Q: What does r2SCAN+rVV10 give for P_Se in free-standing monolayer 2H-WSe2 under 4% biaxial tensile strain (remark: a lower bound, as the guest's own compounds aren't counted; not checked against measurements)?
A: The E_f(q=0) under W-rich conditions with black P as the P reference is 0.62 eV and the E_f(q=0) under Se-rich conditions with black P as the P reference is 1.36 eV.